Compound, Symmetry, System, Method, Se p-orbital character of the CBM in the freestanding monolayer [%]
Sb2Se2S, R-3m, orbitals: S Sb Se, r2SCAN+D4, 11